Calculated properties

- amorphous oxide of In and Zn in the atomic ratio 1:2, In atom (bonded to 6 O; to 5 O without the defect; 2.68 Å from the defect) at interstitial H (charge -1; as a hydroxyl; nearest metals Zn at 2.4 Å, In at 2.5 Å, Zn at 2.6 Å, In at 2.7 Å and Zn at 2.7 Å): HSE06 on r2SCAN geometries (remark: such values missed their lab check, which had only other elements; a learned potential made the glass; it may ionize in a larger cell; metals trap two of the electrons, and in HSE06 such forms are almost never as stable as charge +1) nuclear quadrupole interaction constant C_Q(¹¹⁵In) 216 MHz
- α-quartz SiO2 (space group P3221), Sn on Si's site next to interstitial Li, charge 0, spin 1/2, about C1 symmetry, nucleus: O with 1 Si at 1.59 Å and 1 Sn at 1.96 Å, 1.96 Å from the atom with the most spin: r2SCAN on HSE06 geometries (remark: in a test radical the isotropic part was over 25% off the all-electron value) ¹⁷O hyperfine coupling (A_xx + A_yy + A_zz)/3 -77.3 MHz, uniaxial hyperfine constant b of the oxygen-17 nucleus (A∥ = a + 2b) -17.1 MHz